| crystal | symmetry | method | remark | ΔH<sub>f</sub> [eV/atom] |
|---|---|---|---|---|
| zirconium tungsten molybdenum nitride ZrW<sub>2</sub>MoN<sub>4</sub> | P3m1 | PBEsol | - | -0.74 |
| MgBi2O6 | P42/mnm | PBEsol | - | -1.35 |
| titanium niobium sulfide TiNbS<sub>4</sub> | Cmmm | PBE | - | -1.07 |
| lanthanum yttrium aluminum oxide LaYAl<sub>2</sub>O<sub>6</sub> | I-42m | PBE | doubtful: it includes the strain energy of another functional's geometry | -3.23 |
| ReMoSSe<sub>3</sub> | P3m1 | rSCAN | doubtful: it includes the strain energy of another functional's geometry | -0.50 |
| indium silver oxide InAg<sub>7</sub>O<sub>4</sub> | P2/m | PBE | doubtful: it includes the strain energy of another functional's geometry | -0.16 |
| MgGeZn<sub>2</sub>O<sub>4</sub> | P3m1 | PBE | - | -1.54 |
| ordered Ba<sub>0.75</sub>Sr<sub>0.25</sub>MnO<sub>3</sub> | P-3m1 | PBE | not the ground state | -2.21 |
| HfZr2Ta5Si4 | Cmm2 | revTPSS | doubtful: it includes the strain energy of another functional's geometry | -0.71 |
| molybdenum platinum sulfide Mo<sub>3</sub>PtS<sub>8</sub> | P-6m2 | PBE | doubtful: it includes the strain energy of another functional's geometry | -0.56 |
| TaVN2 | P-6m2 | MS2 | doubtful: it includes the strain energy of another functional's geometry | -1.15 |
| Sr2ZrTiO6 | Pmm2 | MACE-MPA-0 (machine-learned potential) | - | -3.31 |
| LiPSe<sub>2</sub> | Cc | PBE | - | -0.52 |
| K<sub>2</sub>TaSbO<sub>6</sub> | Fm-3m | PBE | - | -2.11 |
| SnSi5Ge5C | Cm | LDA | doubtful: it includes the strain energy of another functional's geometry | 0.12 |
| FeVAs2 | P-3m1 | PET-OMat-S (machine-learned potential) | - | -0.25 |
| Co-Pt-Ni compound CoPtNi<sub>2</sub> | Pmmm | r2SCAN | doubtful: it includes the strain energy of another functional's geometry | -0.05 |
| ordered In<sub>0.625</sub>Sc<sub>0.375</sub>N | P222 | LDA | doubtful: it includes the strain energy of another functional's geometry | -1.01 |
| aluminum tungsten hafnium nitride Al<sub>2</sub>WHfN<sub>4</sub> | P3m1 | PET-OMat-S (machine-learned potential) | - | -0.85 |
| ordered Ge<sub>1.5</sub>Si<sub>1.5</sub>N<sub>4</sub> | C2 | PBE | doubtful: it includes the strain energy of another functional's geometry | -0.46 |
| Ba2RuNbO6 | Fm-3m | PBE | - | -2.41 |
| Ir-Cu-Al compound IrCuAl | Pmmm | MACE-MPA-0 (machine-learned potential) | - | 0.16 |
| 1T-HfSe<sub>2</sub> | P-3m1 | PET-MAD-S 1.6 (machine-learned potential) | doubtful: it includes the strain energy of another functional's geometry | -1.53 |
| lithium tungsten oxide Li<sub>4</sub>WO<sub>4</sub> | I4/m | LDA | doubtful: it includes the strain energy of another functional's geometry | -2.20 |